- Ag2Au [Cmcm]: DFT-r2SCAN phonon-limited resistivity at 300 K 3 μΩ cm
- Ta₅Ru [No. 65]: DFT-r2SCAN phonon-limited resistivity at 300 K 14 μΩ cm